Simulation summary

[r2SCAN+rVV10] monoclinic Tl2BeBr4 (P2_1/m): average volume per atom = 29.7 Å³/atom
[r2SCAN meta-GGA] Y3Co4Ga4 (I-43m): average volume per atom = 17.5 Å³/atom
[r2SCAN meta-GGA] Mn3C2 (R-3c): average volume per atom = 9.5 Å³/atom
[r2SCAN meta-GGA] tetragonal Ta5B2As (I4/mcm): average volume per atom = 14.1 Å³/atom
[r2SCAN meta-GGA] orthorhombic ScZrPd (Cmcm): average volume per atom = 19.5 Å³/atom
[r2SCAN meta-GGA] orthorhombic TiMn2Rh3 (Cmmm): average volume per atom = 14.3 Å³/atom
[r2SCAN meta-GGA] Rb3Sc(BO3)2 (P-3m1): average volume per atom = 14.9 Å³/atom
[r2SCAN meta-GGA] tetragonal Sc4NiRu3 (P4/mmm): average volume per atom = 16.1 Å³/atom
[r2SCAN meta-GGA] monoclinic Zr2TiNiPd3As4 (Pm): average volume per atom = 17.2 Å³/atom
[r2SCAN+rVV10] rhombohedral Tl3NbSe3S (R3m): average volume per atom = 29.8 Å³/atom
[r2SCAN meta-GGA] monoclinic In8Sn3Bi2 (C2/m): average volume per atom = 28.6 Å³/atom
[r2SCAN meta-GGA] La5Mg4Ag (P4/mmm): average volume per atom = 30.7 Å³/atom
[r2SCAN meta-GGA] triclinic CdAuO2 (P-1): average volume per atom = 14.4 Å³/atom
[r2SCAN+U] monoclinic Mg5FeO6 (C2/m): average volume per atom = 9.5 Å³/atom
[r2SCAN+rVV10] monoclinic CsRb2Ge2I7 (C2/m): average volume per atom = 42.8 Å³/atom
[r2SCAN meta-GGA] orthorhombic YPt (Cmcm): average volume per atom = 22.1 Å³/atom